DFT results

With PBEsol+D3(BJ), we obtain for Sr₂Sb₂O₂S₃ (C2/m, #12) (remark: doubtful: it includes the strain energy of another functional's geometry) an E_form of -1.70 eV per atom.
Calculations on TiAuZn4 (P6/mmm) with SevenNet-0 (machine-learned potential) yield an E_form of -0.27 eV per atom.
With PBEsol, we obtain for Hf4SiGe3 (Pm) an E_form of -0.77 eV per atom.
Calculations on Y2PtAu (Fm-3m) with PBEsol yield an E_form of -1.01 eV per atom.
With HSE06, we obtain for In₂CO (R3̄m, #166) an E_form of -0.02 eV per atom.
Calculations on In2GeS (R-3m) with r2SCAN-L yield an E_form of -0.19 eV per atom.
Calculations on Cd₂HgZnTe₄ (P4̄m2, #115) with LDA yield an E_form of -0.28 eV per atom.
With PBEsol, we obtain for TlMgGaI₂Br₄ (C2, #5) an E_form of -1.04 eV per atom.
With r2SCAN+D3(BJ), we obtain for chalcopyrite CuInTe₂ an E_form of -0.33 eV per atom. As measured, CuInTe2 (I-42d) has a formation enthalpy of -107.1 kJ/mol.
With optB88-vdW, we obtain for AgAlS₂ (Pna2₁, #33) (remark: doubtful: it includes the strain energy of another functional's geometry) an E_form of -0.94 eV per atom.
With HSE06, we obtain for BeCd₃S₄ (I4̄2m, #121) (remark: doubtful: it includes the strain energy of another functional's geometry) an E_form of -0.82 eV per atom.
With LDA, we obtain for In₃Al₂Ga₂SbAs₆ (Cm, #8) (remark: doubtful: it includes the strain energy of another functional's geometry) an E_form of -0.26 eV per atom.